Calculated properties

MoVTe4 [P-6m2] was studied in DFT (PBEsol), where its maximum spin magnetic moment on a single atom equals 1.271 μB.

Within DFT (PBEsol), Zr2NiSn [P21/m] is found to have a V/N of 19.5 Å³ per atom.

Hf₂GaC [R3̄m] (-1.5% uniaxial strain along [11-20]) was studied in SevenNet-l3i5 (machine-learned potential), where its minimum optical phonon frequency ω_min at the Γ point (imaginary modes negative) equals 101.9 cm⁻¹.

Within evGW0@r2SCAN, KNaMg₂Bi₂ [P4mm] is found to have a theoretical min. direct gap of 1.031 eV.

Within HSE06 hybrid DFT, SrAg2S2 [P-3m1] is found to have a bulk modulus of 57 GPa.

Within r2SCAN meta-GGA, Ti2VSi3 [Amm2] is found to have a maximum first-shell bond length around titanium of 2.915 Å.

Within LDA (VWN), InBiSbTe [P1̄] is found to have an electronic density of states near the Fermi level (within about 0.4 eV) of 0.366 states/eV per atom.

Within r2SCAN+rVV10, Mo₂STe₃ [P3̄m1] is found to have a minimum optical phonon frequency ω_min at the Γ point (imaginary modes negative) of 15.65 cm⁻¹.